{"formula": "tantalum niobium nitride TaNb4N5", "sg": "P-6m2", "case": "neutral niobium-site vacancy (site 1 of 2), 40-atom cell", "xc": "r²SCAN", "D(E) averaged from about 0.4 eV below to about 0.4 eV above EF [states/eV per atom]": 0.200}
{"formula": "intermetallic IrPtCu2Al8", "sg": "C222", "case": "aluminum-site silicon (next to 11 Al, 2 Cu and 2 Ir), 1 in 24", "xc": "PBE", "D(E) averaged from about 0.4 eV below to about 0.4 eV above EF [states/eV per atom]": 0.392}
{"formula": "Si2CGe", "sg": "P3m1", "case": "neutral Si-on-C antisite (site 1 of 3), 36-atom cell", "xc": "PBE", "D(E) averaged from about 0.4 eV below to about 0.4 eV above EF [states/eV per atom]": 0.174}
{"formula": "Si4Ge3C", "sg": "P-43m", "case": "neutral silicon-on-carbon antisite, 32-atom cell", "xc": "PW91", "D(E) averaged from about 0.4 eV below to about 0.4 eV above EF [states/eV per atom]": 0.057}
{"formula": "CrMnO4", "sg": "Cmmm", "case": "neutral Mn vacancy, 24-atom cell", "xc": "r²SCAN", "D(E) averaged from about 0.4 eV below to about 0.4 eV above EF [states/eV per atom]": 0.227, "near-EF spin polarization [%]": -59.49, "net μ_spin per cell [μ_B]": 4.949, "maximum spin magnetic moment on a single atom [μ_B]": 2.342}
{"formula": "V2W2MoC3N2", "sg": "Cm", "case": "carbon-site sulfur (next to 2 Mo, 1 V and 3 W), 16.7% S", "xc": "r²SCAN", "D(E) averaged from about 0.4 eV below to about 0.4 eV above EF [states/eV per atom]": 0.226}
{"formula": "W3ReS6Se2", "sg": "Cm", "case": "selenium-site phosphorus (next to 2 Re and 1 W), 16.7% P", "xc": "PBE", "remark": "doubtful", "D(E) averaged from about 0.4 eV below to about 0.4 eV above EF [states/eV per atom]": 0.205}
{"formula": "α-stannous oxide", "sg": "P4/nmm", "case": "tin-site antimony, 1 in 16", "xc": "r2SCAN+D3(BJ)", "D(E) averaged from about 0.4 eV below to about 0.4 eV above EF [states/eV per atom]": 0.073}
{"formula": "Pt2GeSi", "sg": "Pmn2_1", "xc": "PBEsol", "D(E) averaged from about 0.4 eV below to about 0.4 eV above EF [states/eV per atom]": 0.264}
{"formula": "In2GaP2Bi", "sg": "P3m1", "xc": "LAK", "D(E) averaged from about 0.4 eV below to about 0.4 eV above EF [states/eV per atom]": 0.032}
{"formula": "ZnGePAs", "sg": "R3m", "case": "zinc-site gallium, 1 in 7", "xc": "LDA", "D(E) averaged from about 0.4 eV below to about 0.4 eV above EF [states/eV per atom]": 0.226}
{"formula": "TaWO4", "sg": "Cmmm", "case": "N substituting for O (next to 2 Ta and 1 W), 1 in 16", "xc": "r²SCAN", "D(E) averaged from about 0.4 eV below to about 0.4 eV above EF [states/eV per atom]": 0.424}
{"formula": "Cu2Cd Laves phase", "sg": "P6_3/mmc", "case": "cadmium-site silver, 25% Ag", "xc": "WC", "D(E) averaged from about 0.4 eV below to about 0.4 eV above EF [states/eV per atom]": 0.365}
{"formula": "intermetallic CoNiAg2Cu4", "sg": "P4/nmm", "xc": "PBEsol", "D(E) averaged from about 0.4 eV below to about 0.4 eV above EF [states/eV per atom]": 0.799, "near-EF spin polarization [%]": -44.53, "maximum spin magnetic moment on a single atom [μ_B]": 1.476}
{"formula": "SrCu2As2", "sg": "P-3m1", "case": "S substituting for As, 25% S", "xc": "SCAN", "D(E) averaged from about 0.4 eV below to about 0.4 eV above EF [states/eV per atom]": 0.502}
{"formula": "BaZn2", "sg": "Imma", "case": "Ca substituting for Ba, 1 in 8", "xc": "PBE", "D(E) averaged from about 0.4 eV below to about 0.4 eV above EF [states/eV per atom]": 0.707}
{"formula": "lead tin germanide Pb4SnGe", "sg": "P4/mmm", "xc": "PBE", "D(E) averaged from about 0.4 eV below to about 0.4 eV above EF [states/eV per atom]": 0.430}
{"formula": "V5B2Si", "sg": "Fmmm", "xc": "TPSS", "D(E) averaged from about 0.4 eV below to about 0.4 eV above EF [states/eV per atom]": 0.469}
{"formula": "Si4C3Ge", "sg": "P-43m", "case": "neutral Ge vacancy, 64-atom cell", "xc": "AM05", "remark": "doubtful", "D(E) averaged from about 0.4 eV below to about 0.4 eV above EF [states/eV per atom]": 0.056}
{"formula": "Sn2Si3C4Ge", "sg": "Cm", "xc": "TPSS", "D(E) averaged from about 0.4 eV below to about 0.4 eV above EF [states/eV per atom]": 0.116}
{"formula": "WMoGeSi3", "sg": "P4mm", "xc": "PBE", "D(E) averaged from about 0.4 eV below to about 0.4 eV above EF [states/eV per atom]": 0.159}
{"formula": "GeSi9C2", "sg": "Pm", "xc": "PBE", "D(E) averaged from about 0.4 eV below to about 0.4 eV above EF [states/eV per atom]": 0.086}
{"formula": "cobalt nickel silicide CoNi3Si8", "sg": "P4/mmm", "case": "nickel-site manganese (site 2 of 2), 1 in 12", "xc": "r2SCAN+rVV10", "D(E) averaged from about 0.4 eV below to about 0.4 eV above EF [states/eV per atom]": 0.161}
{"formula": "iridium platinum silicide IrPt3Si4", "sg": "Pm", "xc": "PBEsol", "D(E) averaged from about 0.4 eV below to about 0.4 eV above EF [states/eV per atom]": 0.233}